{"formula": "AsHg", "sg": "Cmce, No. 64", "case": "no spin", "xc": "DFT (PBE)", "calculated density [g/cm^3]": 7.14, "cohesive energy per atom [eV atom⁻¹]": 1.51}
{"formula": "BrClPt", "sg": "Pmn2_1, No. 31", "xc": "HSE06 hybrid DFT", "calculated bandgap [eV]": 2.22}
{"formula": "LiNi2O4", "sg": "P2/m, No. 10", "xc": "r²SCAN+U", "total magnetic moment per atom [μB/atom]": 0.14}
{"formula": "Ag2Cl6Te", "sg": "P-31m, No. 162", "xc": "r2SCAN meta-GGA", "electronic dielectric permittivity εel (r2SCAN meta-GGA)": 5.99}
{"formula": "GeMgNi", "sg": "F-43m, No. 216", "xc": "r2SCAN meta-GGA", "calculated density [g/cm^3]": 5.41, "ΔE vs. competing phases [meV/atom]": 140, "cohesive energy per atom [eV atom⁻¹]": 3.64, "density of states at the Fermi level [per eV per atom]": 0.50}
{"formula": "K3Mo2Cl9", "sg": "R3", "xc": "r²SCAN+U", "calculated density [g/cm^3]": 2.68, "ΔE vs. competing phases [meV/atom]": 22}
{"formula": "B2BeMn2", "sg": "Cmcm, No. 63", "xc": "r2SCAN meta-GGA", "largest site-resolved magnetic moment [μB]": 2.62, "saturation magnetic polarisation Js [T]": 0.00, "modulus of the electron spin polarization P(EF) [%]": 0.0, "energy by which FM order is favored over the best competing order [meV per magnetic atom]": -42}
{"formula": "CuB3Se5", "sg": "P1", "xc": "r2SCAN meta-GGA", "total magnetic moment per atom [μB/atom]": 0.00}
{"formula": "Cs2PtKr", "sg": "Fm-3m", "xc": "r²SCAN+rVV10", "total magnetic moment per atom [μB/atom]": 0.00}
{"formula": "Li2PtI6", "sg": "P-31m", "xc": "HSE06 hybrid DFT", "calculated minimum direct energy gap [eV]": 1.24}
{"formula": "F8PbZr", "sg": "P422, No. 89", "xc": "HSE06 hybrid DFT", "calculated minimum direct energy gap [eV]": 4.41}
{"formula": "Tl2PdTe2", "sg": "Pbam", "xc": "r²SCAN+rVV10", "enthalpy of formation [eV atom⁻¹]": -0.36}